{"formula": "Cl-terminated Si(100)-(2×1) (one Cl per dimer atom)", "case": "etch step (*O)(*Si)(*SiCl)SiCl + HCl(g) → (*O)(*SiCl)SiCl2 + *SiH (HCl breaking the Si-Si back bond; O inserted in one of its back bonds), lateral cell size: 1.18 nm²", "xc": "r2SCAN+rVV10", "remark": "this method missed its lab check on barriers; a lower path may exist", "Ea (from the adsorbed state) [eV]": 1.92, "saddle-point energy relative to the separated-reactant asymptote [eV]": 1.76, "reverse activation energy [eV]": 2.37, "Ea,overall (largest value of later-state energy minus earlier-state energy) [eV]": 1.92}
{"formula": "the gas-phase ion-pair formation e⁻ + GaMe2(SiH3) → GaMe2⁺ + SiH3⁻ + e⁻", "xc": "B2GP-PLYP-D3(BJ)//ωB97X-D3(BJ)", "remark": "not checked against measurements", "thermochemical onset at 0 K [eV]": 7.57}
{"formula": "α-cristobalite SiO2(101) with 4.9 single silanols per nm²", "case": "band of the O-H stretch of OH bonded to Si (the lower in wavenumber of 2 such; one mode per cell) at the reacting site after the step O-Hf(C5H5)(NMe2)2* → O-HfH(C5H5)(NMe2)* + MeN=CH2 (earlier: HfCp(NMe2)3 binds at O-H and loses NMe2 as HNMe2), 1.6 nm² cell", "xc": "rev-vdW-DF2", "remark": "such values missed their lab check in r2SCAN+rVV10; the product may have lower forms", "harmonic wavenumber [cm⁻¹]": 3345}
{"formula": "β-Ga2O3", "sg": "C2/m", "case": "interstitial C, charge +3, spin 1/2, about Cs symmetry, nucleus: Ga with 6 O at 1.92 to 2.10 Å, 4.59 Å from the atom with the most spin", "xc": "DD-PBE0 on HSE06 geometries", "remark": "this charge is never the stable one", "⁶⁹Ga quadrupole coupling constant [MHz]": 14.6, "spin density integrated over the atom's Voronoi cell [electrons]": 0.002}
{"formula": "carbon grain-boundary diffusion along the CSL Σ5 (310)[001] symmetric tilt boundary in face-centred cubic rhodium", "xc": "RPBE", "remark": "the same calculation in r2SCAN missed its lab check", "Ea along [001], with any defect formation energy included [eV]": 0.71, "Ea along [1-30], with any defect formation energy included [eV]": 0.88, "change in diffusion activation energy from bulk to boundary (direction of lowest activation energy) [eV]": -0.83, "Ea,gb(min) − Ea,bulk + ΔE_seg [eV]": -1.53}
{"formula": "a-Ga-Zn-O (cation ratio Ga:Zn = 2:1)", "case": "O atom (neighbours Ga at 1.85 Å (which has 5 O), Ga at 1.90 Å (4 O), Ga at 1.93 Å (3 O); 3.27 Å from the defect) at an O vacancy (charge +1; the missing O was bonded to 3 Ga; nearest metals Ga at 1.7 Å, Ga at 2.4 Å, Zn at 3.3 Å, Zn at 3.4 Å and Ga at 3.5 Å)", "xc": "HSE06 on r2SCAN geometries", "remark": "a learned potential made the glass; this form is never the stable one in HSE06", "Ns↑ − Ns↓ in the atom's PAW sphere [electrons]": 0.007, "p contribution to the atom's net spin in its projector augmented-wave (PAW) sphere [electrons]": 0.051}
{"formula": "4H-SiC(0001), with one OH on each top Si atom", "case": "reaction OH* + BuSH → SBu* + H2O (BuSH = butanethiol), 0.98 nm² cell", "xc": "rev-vdW-DF2//r2SCAN+rVV10", "remark": "r2SCAN+rVV10 missed its lab check on barriers; a higher saddle may lie on the way; on the hexagonally stacked one of this polytype's two terraces", "activation barrier relative to the adsorbed state [eV]": 3.06, "ΔE‡ relative to the separated reactants [eV]": 2.61}
{"formula": "missing O atom near the SiO2-on-Si3N4 interface", "case": "a-Si3N4, 0.2 Å from interface 1, 2-Si-bonded site, EF at a-Si3N4 VBM, chemical potential from the O2 molecule", "xc": "HISS", "remark": "one site in one model; the carrier is trapped on other atoms nearby; not checked against measurements", "defect formation energy in charge state -1 [eV]": 9.48}
{"formula": "O(2×2)/Ru(0001) surface with hcp-site O at 1/4 ML coverage", "case": "Si atom (bonded to 3 H and N; Si-N 1.74 Å; one of 2 alike) of intact adsorbed trisilylamine, surface coverage 0.99 nm⁻²", "xc": "r2SCAN ΔSCF on r2SCAN+rVV10 geometries", "remark": "not checked against measurements; at best metastable, as a reacted form is lower", "Si 2p3/2 core-level shift with respect to gaseous SiH3(NSi2H6) (its Si bound to 3 H and N) after addition of the adsorbate-free surface work function [eV]": -0.82, "initial-state part of the Si 2p3/2 shift (relative to Si bonded to 3 H and N in gaseous SiH3(NSi2H6), after adding the adsorbate-free surface's work function) [eV]": 1.70, "final-state (screening) part of the Si 2p3/2 shift (relative to Si bonded to 3 H and N in gaseous SiH3(NSi2H6), after adding the adsorbate-free surface's work function) [eV]": -2.52}
{"formula": "reaction HF + SiHF2(GeH3) → SiHF3 + GeH4 in aqueous solution", "case": "1 M undissociated species in pure water, implicit solvent only", "xc": "PBE0-D3(BJ)/SMD//B3LYP-D4", "remark": "checked against only a few measurements; the continuum hydrates HF too weakly", "change in Gibbs energy on reaction at 25 °C [kJ mol⁻¹]": -122.1}
{"formula": "freestanding (-101)-oriented monoclinic HfO2 (P21/c) thin film with a thickness of 8 cation layers", "case": "each surface carrying 4 added H2O per 35 Å²", "xc": "r2SCAN+rVV10", "remark": "not checked against measurements", "effective coordination number in cation layer 1 from the surface, averaged over both faces": 6.6, "effective coordination number in cation layer 2 from the surface, averaged over both faces": 6.8, "effective coordination number in cation layer 3 from the surface, averaged over both faces": 6.7, "effective coordination number in cation layer 4 from the surface, averaged over both faces": 6.8}
{"formula": "amorphous InGaZnO4 quenched at 270 K/ps", "case": "O atom (bonded to 3 In and 1 Ga; 3.85 Å from the defect) at an O vacancy holding two H (charge +2; as one H on metal and a hydroxyl; the missing O was bonded to 1 In, 1 Ga and 2 Zn; nearest metals Ga at 1.8 Å, In at 2.1 Å, Zn at 2.4 Å, Zn at 2.5 Å and In at 3.5 Å)", "xc": "LAK on r2SCAN geometries", "remark": "such values missed their lab check; a learned potential made the glass", "C_Q(¹⁷O) [MHz]": -2.37}
{"formula": "interstitial H in amorphous In-Ga-Zn oxide (In:Ga:Zn = 5:1:3)", "case": "charge +1, as a hydroxyl whose O is bonded to In at 2.11 Å, Zn at 2.13 Å, In at 2.28 Å, with the next O 1.63 Å from H", "xc": "r2SCAN", "remark": "a learned potential made the glass; this method's wavenumbers just missed their lab check", "O-H stretching frequency in the harmonic approximation [cm⁻¹]": 3044, "O–H distance [Å]": 0.999, "net charge on H by Bader partitioning [e]": 0.63}
{"formula": "clean C54-TiSi2(001) surface", "case": "reaction MoCl5 → MoCl4* + Cl* at a full inhibitor layer of trimethoxy(propyl)silane (bound by Si(nPr)(OMe)3 → SiC5H13O2* + CH3O*; 1.3 per nm²), 1.57 nm² periodic slab model", "xc": "optB88-vdW//r2SCAN+rVV10", "remark": "not checked against measurements; other bonds change too; the inhibitors move aside, over an unknown barrier; the slab has a lower form", "reaction energy with the products still adsorbed, referenced to the separated reactants [eV]": -5.33}
{"formula": "hydroxylated monoclinic ZrO2(-111), with 4.5 bridging OH per nm²", "case": "surface Zr atom (bonded to 6 O, and to N of the adsorbate; 1.5 Å below the adsorbate-free surface's top heavy atom; one of 2 alike) beside the adsorbed product of the step O-H* + Zr(NMe2)4 → O-Zr(NMe2)3* + HNMe2, coverage 0.75 per nm²", "xc": "r2SCAN ΔSCF on r2SCAN+rVV10 geometries", "remark": "its lab check passed, but had no case like this; the product may have lower forms; less sure for a transition metal in a compound", "Zr 3d5/2 CLS relative to the substrate component [eV]": -0.09, "ΔBE_initial(Zr 3d5/2) vs. substrate peak [eV]": -0.07, "final-state (screening) contribution to the Zr 3d5/2 binding energy shift from the substrate line [eV]": -0.02}
{"formula": "Co2YSi2", "sg": "I4/mmm", "case": "structure optimized with r2SCAN", "xc": "PBEsol + Boltzmann transport with a constant relaxation time", "remark": "the same calculation in r2SCAN missed its lab check on Hall coefficients for a constant mean free path; a component's sign depends on the scattering that is assumed", "ordinary low-field Hall coefficient RH for B ∥ a at 295 K (negative for electrons) [×10⁻¹⁰ m³/C]": 4.64, "normal Hall coefficient at 295 K in a weak magnetic field parallel to c (negative for n-type conduction) [×10⁻¹⁰ m³/C]": 3.69, "ordinary RH at 295 K (low-field limit, directional average, negative if electron-like) [×10⁻¹⁰ m³/C]": 4.32}